DFT results

The reaction Ru(tmm)(CO)3 → Ru(tmm)(CO)2* + CO (Ru(tmm)(CO)3 = tricarbonyl(trimethylenemethane)ruthenium) at a full inhibitor layer of butanethiol (bound by BuSH + OH* → C4H9S* + H2O; 3.0 per nm²), less one molecule per cell, on monoclinic ZrO2(-111), hydroxylated (4.5 bridging OH per nm²) (lateral cell area: 1.33 nm²) was studied in r2SCAN+rVV10 (remark: not checked against measurements; from a constrained structure, not a true saddle; the constraint may raise the top), where its apparent activation energy relative to the separated reactants equals 0.93 eV, its activation energy Ea referenced to the adsorbed state equals 1.89 eV and its ΔETS, inhibited minus uninhibited surface, each at its best site equals 0.23 eV. The reaction [C4H12NSi]* + Ru(PhEt)(Et-chd) → [C4H12NSi]Ru(PhEt)* + Et-chd (Ru(PhEt)(Et-chd) = (1-ethyl-1,4-cyclohexadiene)(ethylbenzene)ruthenium) at a full inhibitor layer of bis(dimethylamino)dimethylsilane (bound by SiMe2(NMe2)2 + H* → SiC4H12N* + C2H7N; 0.7 per nm²) on SiOCH model surface of methylated a-SiO2 (2.8 Si-CH3/nm², 1.4 OH/nm²) (lateral cell area: 1.45 nm²) was studied in rev-vdW-DF2//r2SCAN+rVV10 (remark: not checked against measurements; from a constrained structure, not a true saddle; one patch of a glass that a learned potential made; the slab may have a lower form), where its apparent activation energy relative to the separated reactants equals 2.21 eV and its activation energy Ea referenced to the adsorbed state equals 2.86 eV. The reaction Si-C + H2O → Si-OH + H-C of one molecule with one Si-C bond in carbon-bridged OSG (SiCOH) with bridging CH2:O = 1:3 (model Si32C16O48H32) (attack at the Si of one SiO2C2 unit, 1.86 Å bond taken as typical, leaving C attached to 2 H and 2 Si at 108°, 110° and 118° to this bond) was studied in rev-vdW-DF2 on r2SCAN+rVV10 geometries (remark: barely checked against measurements; the glass is a bond-switching model; probably about 0.2 eV too low, to judge by coupled cluster on molecules), where its energy of the activated complex relative to the free gas and the bare glass equals 1.92 eV and its barrier height from the molecule's lowest-energy configuration adjacent to the bond equals 2.43 eV. The reaction [C7H5O2]* + MoO2Cl2 → Cl* + [C7H5O2]MoO2Cl at a full inhibitor layer of benzoic acid (bound by PhCOOH + NH2* → C7H5O2* + NH3; 4.3 per nm²), less one molecule per cell, on a-Si3N4 with 4.3 NH2/nm² and 4.3 NH/nm² (lateral cell area: 1.16 nm²) was studied in r2SCAN+rVV10 (remark: not checked against measurements; from a constrained structure, not a true saddle; its edge-sharing tetrahedra may be unusually reactive; one patch of a glass that a learned potential made; the slab has a lower form; the true top may be higher), where its apparent activation energy relative to the separated reactants equals 0.80 eV and its activation energy Ea referenced to the adsorbed state equals 1.43 eV. Within optB88-vdW//r2SCAN+rVV10, the reaction [C6H17N2Si]* + RuCpEt(CO)2 → [C6H17N2Si]Ru(C5H5)Et(CO)* + CO (RuCpEt(CO)2 = dicarbonyl(cyclopentadienyl)(ethyl)ruthenium) at a full inhibitor layer of bis(dimethylamino)dimethylsilane (bound by SiMe2(NMe2)2 → SiC6H17N2* + ½ H2; 1.9 per nm²) on clean Ru(0001) surface (lateral cell area: 1.57 nm²) (remark: not checked against measurements; an unconfirmed saddle) is found to have an apparent activation energy relative to the separated reactants of 1.55 eV and an activation energy Ea referenced to the adsorbed state of 2.32 eV. Within HSE06-D3(BJ)//r2SCAN+rVV10, the reaction [C4H12NSi]* + Ru(tmm)(CO)3 → [C4H12NSi]Ru(tmm)(CO)2* + CO (Ru(tmm)(CO)3 = tricarbonyl(trimethylenemethane)ruthenium) at a full inhibitor layer of bis(dimethylamino)dimethylsilane (bound by SiMe2(NMe2)2 + H* → SiC4H12N* + C2H7N; 1.8 per nm²) on amorphous Al2O3 surface with an OH density of 7.2 nm⁻² (lateral cell area: 1.11 nm²) (remark: not checked against measurements; an unconfirmed saddle; one patch of a glass that a learned potential made; the slab has a lower form) is found to have an apparent activation energy relative to the separated reactants of 1.57 eV and an activation energy Ea referenced to the adsorbed state of 2.14 eV. The reaction Si-CH3 + H2S → Si-SH + CH4 of one molecule with one Si-CH3 bond in non-crystalline SiCN hydrogenated to 39 at.% H (cell formula Si36N22C28H54) (one bond selected for low ETS, r = 1.88 Å, θ(Si–C–X) = 106°/112°/116°, nearest neighbors of attacked Si: 1 N and 3 C, of leaving C: 3 H and 1 Si) was studied in rev-vdW-DF2 on r2SCAN+rVV10 geometries (remark: barely checked against measurements; the glass is a bond-switching model; probably about 0.2 eV too low, to judge by coupled cluster on molecules), where its energy of the activated complex relative to the free gas and the bare glass equals 1.49 eV and its barrier height from the molecule's lowest-energy configuration adjacent to the bond equals 1.87 eV. Within rev-vdW-DF2//r2SCAN+rVV10, the reaction O-H* + SiCl4 → O-SiCl3* + HCl (first ligand exchange) on hydroxylated TiO2 (anatase) (001), 4.7 terminal OH/nm^2 (1.28 nm² slab cell) (remark: r2SCAN+rVV10 missed its lab check on barriers; a lower path may exist; the saddle covers only part of the step) is found to have a TS energy vs. separated reactants of 0.34 eV and a reverse reaction barrier relative to the adsorbed product state of 1.01 eV.